{"formula": "BaSn2O3", "sg": "C2/c", "case": "(010) surface, ending in 2 Sn over 2 O, from the bulk band edges", "xc": "HSE06 hybrid DFT", "ionization potential (IP) [eV]": 3.9}